- CsNbO2F2 (Pc): DFT-PBEsol volume per atom 16.8 Å3/atom